formula; system; theory; remark; min(apc, bpc, cpc) [angstrom]; bpc (apc ≤ bpc ≤ cpc) [angstrom]; max(apc, bpc, cpc) [angstrom]
monoclinic (P21/c) HfO2 with La on 6.25% of the cation sites and compensating vacancies on 1.56% of the O sites; clamped to the polar phase's (001) plane at +3% biaxial strain, in its own lowest orientation, one quasi-random Hf30La2O63 cell; PBEsol; not checked against measurements; 5.106; 5.195; 5.417
monoclinic (P21/c) Hf0.5Zr0.5O2 with B on 12.5% of the cation sites and compensating vacancies on 3.12% of the O sites; stress-free, one quasi-random Hf14Zr14B4O62 cell; PBEsol; not checked against measurements; 5.125; 5.148; 5.279
Fe-substituted m-phase Hf0.5Zr0.5O2 (P21/c) with a Fe cation fraction of 6.25% and a compensating O-vacancy fraction of 1.56%; stress-free, one quasi-random Hf15Zr15Fe2O63 cell; LDA; not checked against measurements; 5.067; 5.136; 5.228
Ge-substituted ZrO2 with the tetragonal P42/nmc structure and an Ge cation fraction of 6.25%; clamped to the polar phase's (001) plane at -2% biaxial strain, in its own lowest orientation, one quasi-random Zr30Ge2O64 cell; LDA; not checked against measurements; 4.898; 5.070; 5.123